Compound	Space group	Case	Theory	Remark	Vacuum work function [eV]
NbPt6Ni2	C2/m	(100) surface, 5.5 Å film	DFT-r2SCAN	-	5.13
ZrAuIn	P63mc	(11-20) surface, 9.1 Å film	HISS	-	4.39
Ni2Zr2Ge3	Cmcm	(110) surface, 7.6 Å film	HISS	-	3.57
Zr2TiS6	-	neutral S vacancy (next to 1 Ti and 2 Zr) in a sheet, 27-atom cell	DFT-r2SCAN	-	5.31
tungsten indium oxide (WInO₄)	Cmmm	(010) surface plane, thickness t = 7.0 Å	DFT-HSE06	-	4.51
rubidium lithium lead oxide (Rb₂Li₂PbO₄)	C2/m	(010) surface plane, thickness t = 5.1 Å	DFT-HSE06	-	3.61
intermetallic W₂RuNi	-	(100)-cut slab, film thickness ca. 8 Å, Miller indices {110} referred to the underlying tetragonal lattice	vdW-DF-cx	-	4.25
intermetallic Pt₄Cu₅Al	P1̄	(100) surface plane, thickness t = 8.4 Å	DFT-HSE06	-	4.76
yttrium rhodium antimonide (YRhSb)	F4̄3m	(110) surface plane, thickness t = 9.1 Å	DFT-r2SCAN	-	3.50
ZrSeTe	-	neutral selenium vacancy defect in a sheet, supercell size: 36 atoms	DFT-PBEsol	doubtful	4.88
intermetallic Au₅Cu₄Ga₂	C2/m	(100) surface plane, thickness t = 8.5 Å	DFT-HSE06	-	4.51
hafnium tantalum niobium sulfide (HfTaNb₂S₈)	-	atomically thin sheet	DFT-HSE06	-	5.66
intermetallic Mn₂Bi₃	R3̄c	(0001) surface plane, thickness t = 8.7 Å	DFT-PBEsol	-	3.92
PbCdSnTe3	Imm2	(010) surface, 12.6 Å film	r2SCAN+SOC	-	4.27
intermetallic Sc₂AgGa	P4/mmm	(110) surface plane, thickness t = 4.7 Å	r2SCAN+SOC	-	3.84
intermetallic Pd₂Al	I4/mmm	(100) surface plane, thickness t = 13.2 Å	r2SCAN+rVV10	-	4.40